DFT results

tetragonal MnLi2Na4Cl8 (space group I4/mmm, No. 139); MACE-MPA-0 (machine-learned potential) (remark: doubtful: the cell and its end members may not have kept one structure); ΔE_mix vs. Fm-3m Na6MnCl8 and Fm-3m Li6MnCl8: 21.00 meV per atom